{"formula": "Mn2Ge3O8", "sg": "C2/m", "xc": "HSE06 hybrid DFT", "calculated direct gap E_g^dir [eV]": 3.28, "calculated E_g^SOC [eV]": 3.27}